{"compound": "amorphous In2O3", "system": "In atom (neighbours O at 2.10, 2.11, 2.12 and 2.16 Å; H at 1.99 Å; nearest metal In at 3.09 Å; 1.99 Å from the defect) at an O vacancy holding two H (charge 0; as two H on metals; the missing O was bonded to 4 In; nearest metals In at 2.0 Å, In at 2.2 Å, In at 2.3 Å, In at 2.4 Å and In at 3.3 Å)", "method": "DFT-r2SCAN", "remark": "such values missed their lab check, which had only other elements; a learned potential made the glass", "quadrupole coupling constant C_Q of ¹¹⁵In [MHz]": -151, "quadrupolar asymmetry": 0.10}
{"compound": "gas-phase dissociative electron attachment e⁻ + TaCl3(NMe2) → TaCl3⁻ + NMe2", "method": "CCSD(T)//ωB97X-D3(BJ)", "remark": "not checked against measurements; a ground state's spin is unsure", "thermochemical onset at 0 K [eV]": 2.52}
{"compound": "baddeleyite-type hafnium dioxide", "system": "Sc_Hf-Ti_Hf associate, charge 0, spin 1/2, about C1 symmetry, nucleus: Sc with 7 O at 2.12 to 2.32 Å, part of the defect, 2.19 Å from the atom with the most spin", "method": "DFT-HSE06", "remark": "transition-metal guests' couplings missed their lab check; a lower, rearranged state exists", "isotropic ⁴⁵Sc hyperfine coupling constant A_iso [MHz]": -12.3, "axial anisotropic part b of the scandium-45 hyperfine tensor (A∥ = a + 2b) [MHz]": 0.47}
{"compound": "thermal ALD of Ru on Ru(0001) from Ru(CH3)Cp(CO)2, then NH3", "system": "doses: 10 Pa for 2 s then 100 Pa for 10 s, with 5 s purges", "method": "a mean-field microkinetic model on optB88-vdW//rev-vdW-DF2 (worse than guessing on published processes)", "remark": "this model missed its lab check; the model has no sink for the precursor's carbon, so any that stays limits growth; no growth of Ru, with solid C favoured; that may be false, as this functional puts deposition too far uphill; the cycles swing, perhaps falsely, and their mean is taken", "net Ru deposition per ALD cycle at 400 °C [atoms/nm²]": 0.12}